Simulation summary

Crystal; Space group; System; Method; Result
tetragonal Ag2CuSiS4; I-4; neutral copper vacancy, 32 atoms per supercell, pure elements as reference; r2SCAN meta-GGA; formation energy 1.57 eV
tetragonal Sc2TiNbGe2; P-4m2; yttrium dopant on a scandium site, 1 in every 8 substituted; HSE06 hybrid DFT; density of states within about 0.4 eV of the Fermi level 0.529 states/eV per atom
Ta2PdAl3; P63/mmc; (10-10) surface, 13.4 Å film; HSE06 hybrid DFT; work function 4.26 eV
trigonal La2PbI2; P-3m1; atomically thin sheet, thickness of 3 layers; HISS+SOC; ionization energy 4.31 eV